Formula	Functional	Remark	Result
Fm-3m Yb(111) on P-3m1 HfS2(0001)	r2SCAN+rVV10 with HSE06 band edges	this method failed a lab check: a barrier's change between two metals on one substrate	n-type Schottky barrier 0.30 eV; p-type Schottky barrier 1.55 eV
tetragonal AlInAs2 (100) [zincblende (110)]/monoclinic ScNbO4 (110) heterostructure	r2SCAN+rVV10 with HSE06 band edges	-	valence band offset E_v(AlInAs2) − E_v(ScNbO4) 3.36 eV; conduction band offset E_c(AlInAs2) − E_c(ScNbO4) -0.38 eV